Simulation summary

Compound  Space group  Case  Method  Remark  Ionization potential (IP) [eV]
tetragonal AlAgSe₂(101) slab  P4₂/m, no. 84  8.6 Å thin film  hybrid DFT (HSE06)  -  6.45
hexagonal SrAs(11-20) slab  P-6m2, no. 187  14.4 Å thin film  DFT (r2SCAN)  -  2.50
tetragonal Zn₂SiO₄(101) slab  I-42m, no. 121  4.0 Å thin film  DFT (LDA)  -  7.17
NbS₂H  -  ultrathin sheet  DFT (PBEsol)  -  6.68
BaIrSbO6  P312  (11-20) surface, 5.3 Å film  DFT (PBEsol)  -  5.44
BaScAuSe3  P21/m  (010) surface, 8.1 Å film  DFT (LDA)  -  5.10
monoclinic KAsF₆(001) slab  C2/m, no. 12  8.4 Å thin film  DFT (r2SCAN)  -  10.47
Ge2STe  Pmc21  sheet, 1 layer  optB88-vdW  doubtful  4.59
trigonal Cd₂Mg₂S₃Te(11-20) slab  P3m1, no. 156  6.3 Å thin film  r2SCAN+D3(BJ)  -  5.79
trigonal TlMgCsCl₆(11-20) slab  P312, no. 149  13.3 Å thin film  hybrid DFT (HSE06)  -  8.02
Ga₄TeSeS₂  -  ultrathin sheet  HSEsol  doubtful  5.88
monoclinic In₅P₃Sb₂(100) slab  C2, no. 5  19.4 Å thin film  DFT (PBEsol)  -  4.40
CaAg2TeSe4  Imma  (110) surface, 5.7 Å film  DFT (PBEsol)  -  5.00
monoclinic Sn₃S₄Se₂  C2/m, no. 12  ultrathin sheet, thickness 1 layer  rev-vdW-DF2  -  6.34
Na3Ba3AsSb2  P-62m  (10-10) surface, 21.6 Å film  DFT (PBEsol)  -  2.84
orthorhombic NbBiO₄(110) slab  Cmc2₁, no. 36  3.8 Å thin film  HLE17  -  8.39
orthorhombic SnAu₂SrS₄(100) slab  I222, no. 23  6.5 Å thin film  DFT (PBEsol)  -  5.84
orthorhombic AuNaO₂(100) slab  Cmcm, no. 63  7.2 Å thin film  DFT (LDA)  -  4.91
monoclinic Ge₅Si(010) slab  P2₁/m, no. 11  d_slab = 4.0 Å, hydrogen termination  hybrid DFT (HSE06)  -  5.28
HBiSe2O6  -  neutral O vacancy (site 4 of 6) in a sheet, 30-atom cell  r2SCAN+D3(BJ)  doubtful  5.16
HfSe₃  -  ultrathin sheet  DFT (PBEsol)  -  5.17
monoclinic Ge₅S₂Se₂Te(010) slab  Cm, no. 8  5.9 Å thin film  hybrid DFT (HSE06)  -  4.93
monoclinic HfCu₂Se₃  P2₁/m, no. 11  ultrathin sheet, thickness 1 layer  HISS+SOC  -  5.62
LaTlSeTe  R3m  (11-20) surface, 11.2 Å film  DFT (LDA)  -  4.51
orthorhombic Sr₃As₂(010) slab  Immm, no. 71  11.9 Å thin film  DFT (PBEsol)  -  3.04
trigonal Ba₂NH(11-20) slab  P-3m1, no. 164  7.7 Å thin film  DFT (PBEsol)  -  1.58
orthorhombic Cd₂MgSSe₂(010) slab  Imm2, no. 44  12.6 Å thin film  DFT (r2SCAN)  -  6.34
geikielite (TiMgO₃)  -  (10-11) face, 4.2 Å thin film  DFT (r2SCAN)  -  5.61
CoCaLiH₆  -  (110)-oriented film, roughly 9 angstroms thick  hybrid DFT (HSE06)  -  6.53
monoclinic Al₅P₂As₃(100) slab  C2, no. 5  17.7 Å thin film  DFT (r2SCAN)  -  5.15
hexagonal CsH(10-10) slab  P6₃/mmc, no. 194  18.6 Å thin film  hybrid DFT (HSE06)  -  2.72
orthorhombic Cu₂SiSe₃(010) slab  Imm2, no. 44  11.5 Å thin film  hybrid DFT (HSE06)  -  5.00